AlN (wurtzite), Mg content 25% and Ta content 12.5% of cation sites, film orientation (0001), 0% biaxial strain, Al30Mg12Ta6N48 simulation cell, one quasi-random structure by r²SCAN (remark: the same calculation in r2SCAN+rVV10 missed its lab check) => high-frequency dielectric constant perpendicular to the c axis 4.73, high-frequency dielectric constant parallel to the c axis 5.07
wurtzite AlN with 8.33% In on the cation sublattice, film orientation (0001), +3% biaxial strain, Al44In4N48 simulation cell, one quasi-random structure by r²SCAN (remark: the same calculation in r2SCAN+rVV10 missed its lab check) => high-frequency dielectric constant perpendicular to the c axis 4.48, high-frequency dielectric constant parallel to the c axis 4.60
Mg-doped wurtzite AlN with 6.25% cation substitution and compensating N vacancies on 2.08% of N sites, fully relaxed Al45Mg3N47 supercell, one special quasi-random structure by r²SCAN (remark: the same calculation in r2SCAN+rVV10 missed its lab check) => high-frequency dielectric constant perpendicular to the c axis 4.25, high-frequency dielectric constant parallel to the c axis 4.47
wurtzite Al0.83Sc0.17N with In on 8.33% of the cation sites, stress-free, one quasi-random Al36Sc8In4N48 cell by r²SCAN+rVV10 (remark: this method missed its lab check) => high-frequency dielectric constant perpendicular to the c axis 4.78, high-frequency dielectric constant parallel to the c axis 5.00
wurtzite Al0.67Sc0.33N with 4.17% Y on the cation sublattice, fully relaxed Al30Sc16Y2N48 supercell, one special quasi-random structure by HSE (remark: the same calculation in r2SCAN+rVV10 missed its lab check) => high-frequency dielectric constant perpendicular to the c axis 4.83, high-frequency dielectric constant parallel to the c axis 5.04
GaN (wurtzite), Mg content 16.7% and Ti content 16.7% of cation sites, fully relaxed Ga32Mg8Ti8N48 supercell, one special quasi-random structure by r²SCAN+rVV10 (remark: this method missed its lab check) => high-frequency dielectric constant perpendicular to the c axis 5.79, high-frequency dielectric constant parallel to the c axis 6.02
GaN (wurtzite), Zn content 16.7% and Ti content 16.7% of cation sites, film orientation (0001), +2% biaxial strain, Ga32Zn8Ti8N48 simulation cell, one quasi-random structure by GGA-PBEsol (remark: the same calculation in r2SCAN+rVV10 missed its lab check) => high-frequency dielectric constant perpendicular to the c axis 6.87, high-frequency dielectric constant parallel to the c axis 7.15
GaN (wurtzite), Li content 12.5% and P content 12.5% of cation sites, fully relaxed Ga36Li6P6N48 supercell, one special quasi-random structure by r²SCAN+rVV10 (remark: this method missed its lab check) => high-frequency dielectric constant perpendicular to the c axis 5.28, high-frequency dielectric constant parallel to the c axis 5.45
ZnO (wurtzite), Li content 4.17% and Ga content 4.17% of cation sites, fully relaxed Zn44Li2Ga2O48 supercell, one special quasi-random structure by r²SCAN+rVV10 (remark: this method missed its lab check) => high-frequency dielectric constant perpendicular to the c axis 4.26, high-frequency dielectric constant parallel to the c axis 4.32
AlN (wurtzite), Ca content 8.33% and Zr content 8.33% of cation sites, film orientation (0001), -2% biaxial strain, Al40Ca4Zr4N48 simulation cell, one quasi-random structure by r²SCAN+rVV10 (remark: this method missed its lab check) => high-frequency dielectric constant perpendicular to the c axis 4.67, high-frequency dielectric constant parallel to the c axis 4.90
wurtzite Al0.67Sc0.33N with 8.33% La on the cation sublattice, film orientation (0001), +2% biaxial strain, Al28Sc16La4N48 simulation cell, one quasi-random structure by r²SCAN (remark: the same calculation in r2SCAN+rVV10 missed its lab check) => high-frequency dielectric constant perpendicular to the c axis 5.45, high-frequency dielectric constant parallel to the c axis 5.61
AlN (wurtzite), Ca content 4.17% and Ge content 4.17% of cation sites, fully relaxed Al44Ca2Ge2N48 supercell, one special quasi-random structure by HSE (remark: the same calculation in r2SCAN+rVV10 missed its lab check) => high-frequency dielectric constant perpendicular to the c axis 4.22, high-frequency dielectric constant parallel to the c axis 4.39
AlN (wurtzite), Zn content 8.33% and Zr content 8.33% of cation sites, film orientation (0001), +1% biaxial strain, Al40Zn4Zr4N48 simulation cell, one quasi-random structure by GGA-PBEsol (remark: the same calculation in r2SCAN+rVV10 missed its lab check) => high-frequency dielectric constant perpendicular to the c axis 5.14, high-frequency dielectric constant parallel to the c axis 5.47
wurtzite Al0.75Sc0.25N with 4.17% Lu on the cation sublattice, fully relaxed Al34Sc12Lu2N48 supercell, one special quasi-random structure by LDA (remark: the same calculation in r2SCAN+rVV10 missed its lab check) => high-frequency dielectric constant perpendicular to the c axis 5.27, high-frequency dielectric constant parallel to the c axis 5.52
wurtzite GaN with 8.33% Sc on the cation sublattice, film orientation (0001), -1% biaxial strain, Ga44Sc4N48 simulation cell, one quasi-random structure by r²SCAN+rVV10 (remark: this method missed its lab check) => high-frequency dielectric constant perpendicular to the c axis 5.42, high-frequency dielectric constant parallel to the c axis 5.65
wurtzite GaN with 16.7% La on the cation sublattice, fully relaxed Ga40La8N48 supercell, one special quasi-random structure by r²SCAN+rVV10 (remark: this method missed its lab check) => high-frequency dielectric constant perpendicular to the c axis 6.21, high-frequency dielectric constant parallel to the c axis 6.29
AlN (wurtzite), Ca content 4.17% and V content 2.08% of cation sites, fully relaxed Al45Ca2VN48 supercell, one special quasi-random structure by GGA-PBEsol (remark: the same calculation in r2SCAN+rVV10 missed its lab check) => high-frequency dielectric constant perpendicular to the c axis 4.85, high-frequency dielectric constant parallel to the c axis 5.13
wurtzite Ga0.75Sc0.25N with 4.17% Y on the cation sublattice, fully relaxed Ga34Sc12Y2N48 supercell, one special quasi-random structure by HSE (remark: the same calculation in r2SCAN+rVV10 missed its lab check) => high-frequency dielectric constant perpendicular to the c axis 5.37, high-frequency dielectric constant parallel to the c axis 5.48
GaN (wurtzite), Ca content 8.33% and Ti content 8.33% of cation sites, film orientation (0001), -2% biaxial strain, Ga40Ca4Ti4N48 simulation cell, one quasi-random structure by GGA-PBEsol (remark: the same calculation in r2SCAN+rVV10 missed its lab check) => high-frequency dielectric constant perpendicular to the c axis 6.18, high-frequency dielectric constant parallel to the c axis 6.58
Hf-doped wurtzite Al0.75Sc0.25N with Hf on 6.25% of cation sites and charge-compensating vacancies on 2.08% of cation sites, film orientation (0001), -2% biaxial strain, Al32Sc12Hf3N48 simulation cell, one quasi-random structure by LDA (remark: the same calculation in r2SCAN+rVV10 missed its lab check) => high-frequency dielectric constant perpendicular to the c axis 5.37, high-frequency dielectric constant parallel to the c axis 5.70
wurtzite AlN with Mg on 4.17% of the cation sites and Sn on 4.17% of the cation sites, stress-free, one quasi-random Al44Mg2Sn2N48 cell by GGA-PBEsol (remark: the same calculation in r2SCAN+rVV10 missed its lab check) => high-frequency dielectric constant perpendicular to the c axis 4.67, high-frequency dielectric constant parallel to the c axis 4.91
wurtzite AlN with 4.17% B on the cation sublattice, film orientation (0001), -1% biaxial strain, Al46B2N48 simulation cell, one quasi-random structure by LDA (remark: the same calculation in r2SCAN+rVV10 missed its lab check) => high-frequency dielectric constant perpendicular to the c axis 4.46, high-frequency dielectric constant parallel to the c axis 4.70
wurtzite Al0.75Sc0.25N co-doped with Zn on 8.33% of cation sites and O on 8.33% of anion sites, fully relaxed Al32Sc12Zn4N44O4 supercell, one special quasi-random structure by HSE (remark: the same calculation in r2SCAN+rVV10 missed its lab check) => high-frequency dielectric constant perpendicular to the c axis 4.57, high-frequency dielectric constant parallel to the c axis 4.75
wurtzite GaN with 16.7% B on the cation sublattice, film orientation (0001), +3% biaxial strain, Ga40B8N48 simulation cell, one quasi-random structure by GGA-PBEsol (remark: the same calculation in r2SCAN+rVV10 missed its lab check) => high-frequency dielectric constant perpendicular to the c axis 6.10, high-frequency dielectric constant parallel to the c axis 6.00